First-principles data

Crystal  Symmetry  System  Method  Remark  Result  measured
GaCu2Si  P4/mmm  -  DFT (r2SCAN)  -  formation energy per atom 0.13 eV/atom  -
Tl2ZnSe4  P-42m  -  PET-OMAD-S (machine-learned potential)  without LO-TO splitting  maximum zone-center phonon frequency (no LO-TO splitting) 204 cm⁻¹  -
Ag6N2O6SeS  R3  -  r²SCAN+D3(BJ)  -  average volume per atom 14.2 Å^3/atom  -
PdCa2Ge  Amm2  -  PET-MAD-S 1.6 (machine-learned potential)  without LO-TO splitting  maximum zone-center phonon frequency (no LO-TO splitting) 231 cm⁻¹  -
AuIrHf4  P4/mmm  +3% uniaxial strain along [001]  r²SCAN-L  -  average volume per atom 19.8 Å^3/atom  -
ordered In0.5Ga0.5P0.5Sb0.5  Pmn21  -  PET-OMat-S (machine-learned potential)  metallic, and in good metals electrons carry most of the heat; the lattice part leaves out scattering by electrons, so may be too high  directionally averaged lattice thermal conductivity κ_L at room temperature 8.498 W m-1 K-1; orientation-averaged phonon thermal conductivity at room temperature for isotopically pure material 8.564 W m-1 K-1  -
ordered Ta0.5Nb0.5As2  Cm  -1.5% uniaxial strain along [001]  DFT (PBEsol)  -  total energy per atom referenced to zero strain 3.192 meV/atom; uniaxial normal stress (compression negative) -3.857 GPa  -
Ti3VC2Sn2  P3m1  -  DFT (PBEsol)  -  lowest ω_opt(Γ) (< 0 if imaginary) 72.15 cm⁻¹; ρ_ab (phonon-limited, 300 K) 17.16 μΩ·cm; phonon-induced electrical resistivity in the c direction at room temperature 61.00 μΩ·cm; λ_ep 0.356; electron mean free path at room temperature 6.690 nm  -
HfScNO2  I212121  -  MACE-MPA-0 (machine-learned potential)  -  lowest ω_opt(Γ) (< 0 if imaginary) -33.51 cm⁻¹  -
rutile MoO2  -  +2.4% shear strain between [110] and [001]  optB88-vdW  -  density of states within about 0.2 eV of the Fermi energy 0.435 states/eV per atom; electron spin polarization in an energy window around E_F 36.74 %; maximum local spin moment 1.798 μ_B  -
NiRhP  F-43m  -  DFT (r2SCAN)  -  λ_ep 0.271; electron mean free path at room temperature 12.58 nm  -
PbTlFCl2  P21/m  -  DFT (LDA)  -  theoretical band gap E_g 2.98 eV  -
CsClF2  R-3m  -  r²SCAN+D4  -  lowest ω_opt(Γ) (< 0 if imaginary) 47.13 cm⁻¹; mean clamped-ion dielectric constant 2.068; directionally averaged long-wavelength refractive index 1.438; signed birefringence (n_ε − n_ω) 0.199  -
ordered Si0.5Ge0.5  P3m1  -  DFT (PBEsol)  -  lowest ω_opt(Γ) (< 0 if imaginary) 56.50 cm⁻¹  -
Co3TaTi4  P4/mmm  +1.6% uniaxial strain along [110]  DFT (PBEsol)  without LO-TO splitting  maximum zone-center phonon frequency (no LO-TO splitting) 325 cm⁻¹  -
H  Pa-3  at 3 GPa  rVV10  doubtful: two programs disagree under rVV10  theoretical band gap E_g 8.15 eV  H2 (solid, P63/mmc) at ambient pressure: optical gap = 11.1 eV (solid hydrogen, absorption edge, approximate)